Calculated properties

Task: estimate the GAM result for Au2AgZn4 in R-3m.
Answer: V/N 18.4 Å³ per atom

Task: estimate the r2SCAN result for Zr₂Ti₄MoN₇ in P1̄.
Answer: N(E) within ~0.4 eV of E_F 0.433 states/eV per atom

Q: What does LDA give for Ti_Y (17-fold site) in Y₃Ag₃Ga₈ in C2/m (1 in 6) (remark: doubtful: it includes the strain energy of another functional's geometry)?
A: The ΔE_sub is 2.14 eV.

Q: What does mTASK give for a freestanding sheet of HfSn₂Se₆ in P3̄1m (1 layer)?
A: The conduction band minimum below the vacuum level is 5.20 eV.